Calculated properties

orthorhombic Mg2La3Pt2AuIn (space group Amm2)
functional: r²SCAN+SOC
density of states within about 0.2 eV of the Fermi energy: 0.690 states/eV per atom

Ca4RhAu3 (space group R-3m), (10-10) surface, 4.3 Å film
functional: PBEsol
remark: doubtful
density of states within about 0.2 eV of the Fermi energy: 0.487 states/eV per atom

ZrTaIr2 (space group P4/mmm), (110) surface, 6.3 Å film
functional: optB88-vdW
density of states within about 0.2 eV of the Fermi energy: 1.016 states/eV per atom

Nb2Se3 (space group P3m1)
functional: LDA
density of states within about 0.2 eV of the Fermi energy: 0.489 states/eV per atom

monoclinic Zr2CoGe(110) surface (space group P2_1/m), 9.0 Å thin film
functional: r2SCAN
density of states within about 0.2 eV of the Fermi energy: 0.836 states/eV per atom

tetragonal ZrCuGeAs(100) surface (space group P4/nmm), 3.7 Å thin film
functional: HSE06
density of states within about 0.2 eV of the Fermi energy: 0.242 states/eV per atom

monoclinic LaPdCuSn2(010) surface (space group P2_1/m), 13.4 Å thin film
functional: PBEsol
density of states within about 0.2 eV of the Fermi energy: 0.573 states/eV per atom

Ta3Au2 (space group I4/mmm), (001) surface, 7.6 Å film
functional: r2SCAN
density of states within about 0.2 eV of the Fermi energy: 0.961 states/eV per atom

Ag8Al (space group I4/mmm), (100) surface, 12.8 Å film
functional: PBEsol
remark: doubtful
density of states within about 0.2 eV of the Fermi energy: 0.293 states/eV per atom

monoclinic TaNbMoP3(010) surface (space group Cm), 6.5 Å thin film
functional: PBEsol
density of states within about 0.2 eV of the Fermi energy: 0.744 states/eV per atom

LaCoPdP2, film, in (110) orientation,, approximately 8 Å in thickness, {100}-oriented with respect to the parent tetragonal axes
functional: LDA
density of states within about 0.2 eV of the Fermi energy: 0.652 states/eV per atom

rhombohedral Sc4PdZnGa2(11-20) surface (space group R-3m), 11.7 Å thin film
functional: r2SCAN
density of states within about 0.2 eV of the Fermi energy: 0.612 states/eV per atom